DFT results

According to DFT-PBEsol, monoclinic Sc2Fe2CSn2 (C2/m, monoclinic) (spins ferromagnetic) has a volume per atom of 16.1 A^3/atom.
According to DFT-PBEsol, tetragonal TaAlN (P4/nmm, tetragonal) has an electronic DOS in a window of about ±0.2 eV centered on the Fermi energy of 0.364 states/eV per atom, an arithmetic mean of the Voigt and Reuss shear moduli of 68.35 GPa, a polycrystalline Young's modulus (Hill) of 179.0 GPa, a C11 of 445.4 GPa, a C12 of 134.1 GPa and a C13 of 99.53 GPa.
At the DFT-r2SCAN level, β-cristobalite SiO2 (I-42d, tetragonal) (-1.2% biaxial strain in the (100) plane) (remark: doubtful: two programs disagree under PBEsol) shows a hole eff. mass (directional harmonic avg.) of 3.708 mₑ.
According to DFT-PBEsol, monoclinic SrMnNiSi2 (C2, monoclinic) has a ⟨d_NN⟩ (Si site, 4-fold coordination) of 2.310 Å.
At the DFT-r2SCAN level, tetragonal ZrSiS (P4/nmm, tetragonal) (-2% biaxial strain in the (110) plane) shows a (110) out-of-plane strain of 0.904 %.
At the DFT-HSE06 level, orthorhombic Ag3Sn (Imm2, orthorhombic) (remark: doubtful: it includes the strain energy of another functional's geometry) shows a total-energy difference E − E_Pmmn of 56.63 meV atom⁻¹.
According to DFT-PBEsol, trigonal Co6Pt2SiGe3 (P3m1, trigonal) has an electronic DOS in a window of about ±0.4 eV centered on the Fermi energy of 0.952 states/eV per atom, a spin polarisation in the vicinity of the Fermi level of -15.77 % and a maximum atom-resolved spin moment of 0.462 μ_B.
At the DFT-r2SCAN level, LaYScAlO6 (R3) (remark: doubtful) shows an electron effective mass m* of 1.37 mₑ.
According to DFT (LDA), cubic NbCo2Pt (Fm-3m, cubic) (remark: doubtful) has a volume per atom of 12.7 A^3/atom.
According to GFN1-xTB (tight binding), trigonal GaAl2P3 (P3m1, trigonal) (-1.6% uniaxial strain along [0001]) (remark: without LO-TO splitting) has a highest Γ-point phonon frequency of 404 1/cm.
According to DFT-PBEsol, rhombohedral Mg2LaTaO6 (R3, rhombohedral) (remark: without LO-TO splitting) has a highest Γ-point phonon frequency of 718 1/cm.
At the DFT-PBEsol level, tetragonal Y2O2Te (I4/mmm, tetragonal) (+2% biaxial strain in the (110) plane, other dimensions held) shows a hole eff. mass (directional harmonic avg.) of 0.419 mₑ, a strain energy of 8.967 meV atom⁻¹ and a ⟨σ_∥⟩ (tension positive) of 3.691 GPa.
At the WC level, cubic CdVF6 (Fm-3m, cubic) (spins ferromagnetic) shows a calculated energy gap of 0.00 eV.
According to DFT (LDA), hexagonal RuB (P-6m2, hexagonal) (at 1.5 GPa) has an electronic DOS in a window of about ±0.2 eV centered on the Fermi energy of 0.263 states/eV per atom and a Fermi velocity averaged over the Fermi surface of 6.862 10⁵ m/s.
At the DFT-PBEsol level, monoclinic Cd2Pb2Sb3P (C2, monoclinic) shows a volume per atom of 33.2 A^3/atom.
At the SevenNet-0 (machine-learned potential) level, Mn5Ni (Amm2) shows a volume per atom of 11.0 A^3/atom.
At the MS-PBEl level, trigonal HfWSi2C4 (P3m1, trigonal) (P3m1 order with 40% unlike pairs) shows a volume per atom of 12.4 A^3/atom.
At the r²SCAN+D3(BJ) level, hexagonal SiHBr3 (P63, hexagonal) shows a lowest q = 0 optical phonon frequency ν_opt (minus sign if imaginary) of 31.95 1/cm.
At the LDA+SOC level, triclinic Ta2Nb2GeP7 (P1, triclinic) shows an electronic DOS in a window of about ±0.4 eV centered on the Fermi energy of 0.335 states/eV per atom.
At the DFT-r2SCAN level, Sn3P2Se6 (P-3) (on the lattice of Sn3As2Se6) shows a calculated energy gap of 0.17 eV.
According to DFT-PBEsol, tetragonal Sr2Zn3Al5 (P-4m2, tetragonal) (remark: doubtful) has an electronic DOS in a window of about ±0.2 eV centered on the Fermi energy of 0.346 states/eV per atom.
According to DFT-PBEsol, MgNiAg4Si2S8 (Amm2) has a calculated energy gap of 0.00 eV.
At the DFT-PBEsol level, monoclinic Li2CdSiS2Se2 (Cc, monoclinic) shows a formation energy from the elements of -0.88 eV/atom.
According to PET-OMat-S (machine-learned potential), tetragonal NiCo3Ag3Cu (P-4m2, tetragonal) has a lowest q = 0 optical phonon frequency ν_opt (minus sign if imaginary) of 85.38 1/cm.